Computed values

With r2SCAN meta-GGA, we obtain for Li2ZnGeO4 [Pmn21, no. 31] a square root of the per-axis mean-square displacement (MSD) of Li at 298 K of 0.102 Å, a square root of the per-axis mean-square displacement (MSD) of Zn at 298 K of 0.085 Å, a square root of the per-axis mean-square displacement (MSD) of Ge at 298 K of 0.070 Å and a square root of the per-axis mean-square displacement (MSD) of O at 298 K of 0.083 Å.

With r2SCAN meta-GGA, we obtain for calcium titanium tin oxide (Ca2TiSn2O8) [C2/m, no. 12] a square root of the per-axis mean-square displacement (MSD) of Ca at 298 K of 0.081 Å, a square root of the per-axis mean-square displacement (MSD) of Ti at 298 K of 0.079 Å, a square root of the per-axis mean-square displacement (MSD) of Sn at 298 K of 0.068 Å and a square root of the per-axis mean-square displacement (MSD) of O at 298 K of 0.081 Å.

With r2SCAN meta-GGA, we obtain for Ca3C3Se [P-6m2, no. 187] a square root of the per-axis mean-square displacement (MSD) of Ca at 298 K of 0.107 Å, a square root of the per-axis mean-square displacement (MSD) of C at 298 K of 0.107 Å and a square root of the per-axis mean-square displacement (MSD) of Se at 298 K of 0.093 Å.

Calculations on antiferroelectric NaCN [Pmmn, no. 59] with r2SCAN meta-GGA yield a square root of the per-axis mean-square displacement (MSD) of Na at 298 K of 0.148 Å, a square root of the per-axis mean-square displacement (MSD) of C at 298 K of 0.169 Å and a square root of the per-axis mean-square displacement (MSD) of N at 298 K of 0.165 Å.